First-principles data

Q: What does PBE give for tetragonal La2CdGeO6 [P4/mmm]?
A: The heat of formation is -2.1 eV per atom.

Task: estimate the GFN1-xTB (tight binding) result for orthorhombic In2Ga2N3As [Pmm2] (remark: without LO-TO splitting).
Answer: ω_max(Γ) 437 cm⁻¹

Task: estimate the LDA result for tetragonal Si5C [I-4m2] (+1% uniaxial strain parallel to [001]).
Answer: calculated band gap 0.0 eV

Q: What does PBEsol give for trigonal CrTiNbN3 [P3m1] ((0001) biaxial strain, ε = -2%)?
A: The DOS near EF (about ±0.2 eV) is 0.433 states/eV per atom, the spin polarisation in the vicinity of the Fermi level is 0.65 %, the largest on-site spin moment is 2.210 μB, the E_strain is 12.66 meV atom⁻¹ and the half-trace of the in-plane stress tensor (compression negative) is -10.55 GPa.

Q: What does HSEsol give for rutile TiO2 [P42/mnm] (+0.75% biaxial strain in the (001) plane)?
A: The calculated band gap is 3.4 eV.
In experiments on unstrained TiO2 (rutile, P42/mnm), the band gap is 3.1 eV.

Q: What does LAK give for La2Tl [P63/mmc]?
A: The DOS near EF (about ±0.2 eV) is 1.392 states/eV per atom.

Q: What does LDA give for monoclinic W2TiRuO8 [Cm]?
A: The DOS near EF (about ±0.4 eV) is 0.314 states/eV per atom.

Task: estimate the PBE result for orthorhombic NaLiMn2S4 [Pmm2] ((001) biaxial strain, ε = +0.5%) (remark: not the ground state).
Answer: net spin moment 1.0 Bohr magnetons per atom

Q: What does r²SCAN give for In4Sb3P [P-43m]?
A: The calculated Vickers hardness (empirical relation) is 3.565 GPa, the longitudinal sound velocity vl (polycrystalline) is 3.813 km s⁻¹, the transverse acoustic velocity vT in polycrystalline form is 2.083 km s⁻¹ and the θD^el is 216.4 K.

Task: estimate the PET-OMat-S (machine-learned potential) result for orthorhombic Ni3AgCu2Ge2 [Pmm2].
Answer: bulk elastic modulus 132 GPa

Task: estimate the r²SCAN result for cubic TaRu3 [Pm-3m] (+1% uniaxial strain parallel to [110]).
Answer: mean atomic volume 15 Å3/atom

Q: What does HSE06@PBE give for La5AlO9 [P3m1]?
A: The calculated band gap is 3.7 eV.

Q: What does PBEsol give for hexagonal WMoN2 [P63/mmc] ((0001) biaxial strain, ε = +0.75%)?
A: The DOS near EF (about ±0.2 eV) is 0.367 states/eV per atom.

Task: estimate the PBE result for monoclinic Hf3ZrSe8 [C2/m] (remark: doubtful).
Answer: me* 0.43 m0

Q: What does PBEsol give for hexagonal PtNiSi [P63/mmc]?
A: The heat of formation is -0.5 eV per atom.

Q: What does PBE give for CdO [P63mc] (remark: doubtful: it includes the strain energy of another functional's geometry)?
A: The heat of formation is -1.0 eV per atom.
Experimentally, CdO (Fm-3m) has a formation enthalpy of -258 kJ/mol (298 K).